With DD-PBE0 on HSE06 geometries, we obtain for Ni on Si's site in Si2N2O [Cmc21] (charge +1, spin 5/2, about C1 symmetry, nucleus: Ni with 1 O at 1.75 Å and 3 N at 1.85 to 1.89 Å, part of the defect and with the most spin) (remark: not checked against measurements; the sign means little, as η is near 1) a nickel-61 quadrupolar coupling constant C_Q of -15.8 MHz. With PBEsol on HSE06 geometries, we obtain for a Ni_Zn center in zinc oxide (ZnO) (charge 0, spin 1, about Cs symmetry, nucleus: Ni with 4 O at 1.96 to 1.99 Å, part of the defect and with the most spin) (remark: not checked against measurements) a nickel-61 quadrupolar coupling constant C_Q of -22.9 MHz. Calculations on a Ni_Si center in zinc-blende SiGe (an ordered alloy, charge -1, spin 1/2, about Cs symmetry, nucleus: Ni with 4 Ge at 2.29 to 2.35 Å, part of the defect and with the most spin) with r2SCAN on HSE06 geometries (remark: not checked against measurements; not the lowest state that a search found; not HSE06's ground state) yield a nickel-61 quadrupolar coupling constant C_Q of -33.8 MHz.